DFT results

an intermediate of the gas-phase ligand exchange Co(acac)2 + AlH3 → CoH(acac) + AlH2(acac), quartet, with both the old and the new bonds; acac: acetylacetonate
functional: ωB97M-V//ωB97X-D3(BJ)
remark: not checked against measurements
relative enthalpy ΔH at 298 K (isolated reactants taken as zero): -133.6 kJ mol⁻¹

near-interface N dangling bond back-bonded to two Si for Si<sub>3</sub>N<sub>4</sub> on Si(001), 0.6 Å into the amorphous Si3N4 from interface 2
functional: HISS
remark: one site in one model; shallow levels aren't counted
charge state stable for all Fermi levels in the Si band gap: -1 e

trifluoroacetylacetone (enol) adsorbed on bare Ge(100), with buckled dimers (p(2×2)), coverage 0.78 per nm², intact
functional: rev-vdW-DF2//r2SCAN+rVV10
remark: the same calculation in r2SCAN+rVV10 missed its lab check
energy of adsorption, negative when adsorption is favorable: -1.20 eV

amorphous ZrF<sub>4</sub>, reaction Zr(acac)* + F* + Hacac(g) → Zr(acac)2* + HF(g) at a top Zr atom (originally bonded to 6 F), 1.39 nm² cell
functional: HSE06-D3(BJ)//r2SCAN+rVV10
remark: not checked against measurements; a state may be metastable; crowded by its periodic images; one site of one small amorphous model
ΔE<sub>uptake</sub> of the ligand: -0.50 eV

am-Al<sub>2</sub>O<sub>3</sub> with a surface OH concentration of 7.2 per nm², surface Al atom (bonded to 5 O, and to N of the adsorbate; 1.8 Å below the adsorbate-free surface's top heavy atom) beside intact adsorbed Mo(NMe2)4, coverage 0.90 per nm²
functional: HSE06 ΔSCF on r2SCAN+rVV10 geometries
remark: its lab check passed, but had no case like this; one small patch, and a learned potential made the glass; the surface is metastable, as it has a lower form; at best metastable, as a reacted form is lower
aluminum 2p3/2 core-electron binding energy shift (ΔCEBE) from the same level in the substrate: 0.28 eV

Al(CH<sub>3</sub>)<sub>3</sub> adsorbed on Rh(111) with a precoverage of 7.0 CH<sub>3</sub> nm⁻², 1.01 nm² cell
functional: rev-vdW-DF2
sum of net atomic Bader charges over the adsorbate: -0.01 e
adsorbate-induced work function change: 0.60 eV
largest harmonic frequency of the adsorbed species: 3002 cm-1

complex of one oxygen vacancy and 2 fluorine atoms near the a-SiO<sub>2</sub>/a-InGaZnO<sub>4</sub> interface, 5.6 Å into the amorphous SiO2 from interface 1
functional: HSE06
remark: one site in one model; not checked against measurements
passivation reaction energy referenced to F<sub>2</sub> molecules, with the Fermi level at mid-gap of amorphous InGaZnO<sub>4</sub> (negative = exothermic): -4.14 eV
ΔE<sub>rxn</sub> for passivation from 2 HF releasing H<sub>2</sub> (exothermic negative), at mid-gap E<sub>F</sub> of amorphous InGaZnO<sub>4</sub>: 1.67 eV

beta-Si3N4 (P63/m), Cr on Si's site, charge +1, spin 1/2, about Cs symmetry, nucleus: Si with 4 N at 1.72 to 1.76 Å, 2.96 Å from the atom with the most spin, mean of 2 alike
functional: HSE06
∫(ρ↑ − ρ↓) dV over the atom's Voronoi cell: 0.006 electrons
atomic s spin population ρ<sub>s</sub> (PAW sphere): 0.002 electrons
p-orbital spin population in the atom's PAW sphere: 0.005 electrons

wurtzite GaN with Zn on 16.7% of the cation sites and Si on 16.7% of the cation sites, stress-free, one quasi-random Ga32Zn8Si8N48 cell, single domain
functional: LDA
remark: the same calculation in r2SCAN+rVV10 missed its lab check
d33: 2.7 pm/V
d31: -1.5 pm/V
d15: -3.3 pm/V
film piezoelectric modulus d33,f under substrate clamping, along c: 1.96 pm/V

gaseous La(CF3)2, name: bis(trifluoromethyl)lanthanum
functional: r2SCAN-D4//ωB97X-D3(BJ)
remark: not checked against measurements; the neutral has a lower form
vertical ionization potential: 6.10 eV
adiabatic ionization energy (rearranged cation): 4.68 eV
EA_v: 0.87 eV
EA_ad (rearranged anion structure): 2.97 eV

alpha-quartz silicon dioxide (P3<sub>2</sub>21), B–Cu complex (B<sub>Si</sub>–Cu<sub>i</sub>), in its lowest form at each charge
functional: DD-r2SCAN
remark: the supercell may bias an open shell's anisotropy; not checked against measurements
P<sub>min</sub> (q = +1, E<sub>F</sub> at VBM), lowest principal value of the elastic dipole tensor P<sub>ij</sub> (P > 0 for expansion): -6.0 eV
second-largest principal value of the elastic dipole tensor P<sub>ij</sub> at q = +1 with the Fermi level at the valence band edge (positive sign for expansion): -3.2 eV
most positive principal value of the elastic dipole tensor for charge state +1, Fermi level pinned at the VBM (positive for an expansive defect): 1.4 eV

amorphous In-Ga-Zn-O (In:Ga:Zn = 5:1:3), O atom (bonded to 3 In at 2.04 to 2.09 Å), defect-free, quenched sample 3
functional: r2SCAN with semicore states
remark: such values missed their lab check; a learned potential made the glass
¹⁷O QCC (C_Q): 4.36 MHz

the gas-phase dissociative ionization e⁻ + MoSCl3 → MoSCl2 + Cl⁺ + 2 e⁻
functional: PBE0-D3(BJ)//ωB97X-D3(BJ)
remark: not checked against measurements
thermodynamic energy threshold E<sub>thr</sub> at 0 K: 16.36 eV

the reaction C2H2* → 2 CH* on Si-terminated NbSi2(10-12)
functional: rev-vdW-DF2
length of the breaking C-C bond at the TS: 1.82 Å
rigid-slab imaginary frequency at the first-order saddle point, given as a positive number: 384 cm-1
Bader charge on the adsorbate in the transition state (net): -2.18 e
zero-point energy correction to the forward activation energy: -0.09 eV

the aqueous cleavage of the Hf-O bond of Hf(OH)3-OHf(OH)3 (a cluster model of HfO2) by HCl, 3 further explicit waters, etchant at 1 mol/L, its parts already together, a path on which the metal first binds the new group
functional: ωB97M-V/SMD//B3LYP-D4
remark: this method missed its lab check; the metal has fewer neighbors than in many solids, so may react far more easily than its film; the metal may hold too few waters; ωB97M-V's barriers on metals are below measured ones; forms with a further bridge, which can be much lower, were left out
Gibbs free energy barrier at 25 °C (largest rise from the reactants or any preceding minimum): 57.1 kJ mol⁻¹
log10 of the pseudo-first-order Eyring rate constant per bond in s⁻¹ at 25 °C and 1 mol/L preassociated etchant: 2.8

Al-substituted m-phase Hf<sub>0.5</sub>Zr<sub>0.5</sub>O<sub>2</sub> (P21/c) with an Al cation fraction of 6.25% and a compensating O-vacancy fraction of 1.56%, clamped to the polar phase's (111) plane at -1% biaxial strain, in its own lowest orientation, one quasi-random Hf15Zr15Al2O63 cell
functional: HSE06 on r2SCAN+rVV10 geometries
remark: not checked against measurements; the monoclinic phase is strongly distorted
HOMO energy relative to the polar Pca2_1 film, anion-aligned: -0.14 eV
lowest unoccupied level relative to that of the polar Pca21 film, aligned at the anions: 0.41 eV

rhodium aluminide (RhAl) (Pm-3m), migration of the O interstitial
functional: PBEsol on rescaled r2SCAN geometries
remark: not checked against measurements
classical energy barrier to three-dimensional migration (no ZPE): 0.16 eV
migration energy E<sub>m</sub> for three-dimensional diffusion including r2SCAN ZPE: 0.15 eV

NH<sub>3</sub>/Ru(10-11) adsorption system
functional: rev-vdW-DF2
remark: this method missed its lab check
E<sub>ad</sub> (negative = bound): -1.22 eV

amorphous InGaZnO<sub>4</sub> with a low mass density of 5.53 g cm⁻³, O atom (bonded to 2 In and 1 Ga at 1.88 to 2.16 Å), defect-free, quenched sample 8
functional: r2SCAN with semicore states
remark: such values missed their lab check; a learned potential made the glass
¹⁷O QCC (C_Q): 6.87 MHz

ML SnS (SnS structure), at -1% biaxial strain, relaxed from a polar start
functional: PBEsol with spin-orbit coupling
remark: not checked against measurements
valence band maximum relative to the vacuum above (at 0.75 of the way from Γ to X): -4.405 eV
E<sub>CBM</sub>(0.80 Γ→Y) − E<sub>vac</sub> (top side): -3.227 eV

the aqueous cleavage of the Si-O bond of Si(OH)3-OB(OH)2 (a cluster model of borosilicate glass) by water (helped by H3PO4), 3 further explicit waters, etchant at 1 mol/L, associative path
functional: ωB97M-V/C-PCM//B3LYP-D4
remark: this method missed its lab check
Gibbs free energy barrier at 25 °C (largest rise from the reactants or any preceding minimum): 72.6 kJ mol⁻¹
log₁₀(k<sub>TST</sub>/s⁻¹) per bond (25 °C, [etchant] = 1 M): 0.1

V_O–N complex near the a-HfO<sub>2</sub>/a-In<sub>3</sub>GaZn<sub>2</sub>O<sub>8</sub> interface, 6.4 Å into the amorphous In3GaZn2O8 from interface 1
functional: HISS
remark: one site in one model; includes a wider rearrangement of the stack; the same calculation in HSE06 missed its lab check
ε(+3/+2) − E<sub>VBM</sub>, a-In<sub>3</sub>GaZn<sub>2</sub>O<sub>8</sub>: 1.57 eV

Y-substituted rutile TiO<sub>2</sub> (8-f.u. supercell, 2 Y_Ti, 1 oxygen vacancy), lowest arrangement found, (110) film clamped to the lattice of MoO2, space group P1
functional: r2SCAN+rVV10
remark: not checked against measurements; the rutile cell is partly reconstructed; functionals give different space groups; for one orientation of the dopants
energy of the strained cell relative to the stress-free cell: 216.9 meV per formula unit
mean biaxial stress (negative if compressive): -0.3 GPa
imposed in-plane lattice strain via the basal cell edge (+ = tensile): 2.34 %
strain applied to the film plane via the c lattice parameter (tension positive): -11.35 %

reaction SiH4* + Cl* → SiH3* + HCl* on Si-terminated C54-TiSi2(111) precovered with 10.3 Cl per nm², 1.36 nm² cell
functional: harmonic transition-state theory on optB88-vdW//rev-vdW-DF2
remark: the same calculation in rev-vdW-DF2 missed its lab check on clean surfaces' barriers; the surface itself rearranges; the layer rearranges into a lower form than its reference; an adsorbed state may be short-lived; the layer has a lower arrangement that the search missed; the layer rearranges into a higher form than its reference, and a lower one may exist; may include a further rebuilding of the surface; a lower path may have been missed; only an estimate, as no saddle converged
log10 of the reverse rate coefficient in s⁻¹ per surface site at 300 °C, for unit coverages of the reacting species: -0.8

Al<sub>0.67</sub>Sc<sub>0.33</sub>N (wurtzite), Zn content 4.17% and Hf content 4.17% of cation sites, stress-free, one quasi-random Al28Sc16Hf2Zn2N48 cell
functional: HSE06
remark: not checked against measurements
a-axis lattice constant: 3.294 Å
lattice parameter c: 5.004 Å

β-gallium(III) oxide, O–O complex (O<sub>i</sub>–O<sub>i</sub>), charge +2, at a 3-fold site of O, C1 symmetry, local vibrational mode: the highest of 2, shared by the defect's O and O
functional: r2SCAN
E<sub>kin</sub>(atom)/E<sub>kin</sub>(mode) for the other of the two O atoms in the defect: 0.36
fractional contribution of one of the defect's two oxygen atoms to the kinetic energy of the mode: 0.31
fraction of the mode's kinetic energy on an O atom 1.41 Å from the defect O (larger fraction of 2 such atoms): 0.18
fractional contribution to the mode kinetic energy from the lesser contributor of 2 oxygen atoms 1.41 Å from the defect's oxygen: 0.14

gaseous OsI3⁺, triplet, cation of: osmium triiodide
functional: PBE0-D3(BJ)//ωB97X-D3(BJ)
remark: the singlet is spin-contaminated, so the true gap is probably about twice this
singlet–triplet electronic energy gap (E<sub>S</sub> − E<sub>T</sub>): 0.32 eV

reaction NiH(tmeda)Cl* → Ni(tmeda)Cl* + H* on Al/Ni-terminated NiAl(110), tmeda: tetramethylethylenediamine
functional: rev-vdW-DF2
remark: this method puts whole depositions too far uphill
surface reaction energy ΔE, each adsorbate in its own cell: 0.13 eV

reaction CH3CH(CH3)NCH(O)CHNCH(CH3)CH3* → iPr-dad* + O* on Ni(111), iPr-dad: 1,4-diisopropyl-1,4-diazabutadiene
functional: optB88-vdW//rev-vdW-DF2
remark: the same calculation in rev-vdW-DF2 missed its lab check
reaction barrier measured from the adsorbed reactant: 0.52 eV

Zn in place of one Ir atom 2.3 Å below the Al/Ir-terminated IrAl(110) surface
functional: rev-vdW-DF2
remark: this method missed its lab check on pure metals
substitutional energy of Zn at the Ir site (μ_Zn and μ_Ir from the pure solids): 1.39 eV
E<sub>segr</sub> from a like site at 4.4 Å depth to this site (negative if exothermic): -0.59 eV

half-Heusler MgCuSn
functional: r2SCAN
remark: not checked against measurements
squared intraband plasma frequency in energy units, ħ²ω_p²: 50.7 eV²

BeO (P63mc), I2 stacking fault on (0001), under 3% compressive strain along the plane's normal, counting the work against that constant stress
functional: LDA on r2SCAN geometries
electron potential-energy step across the fault, towards the cation face: -0.373 eV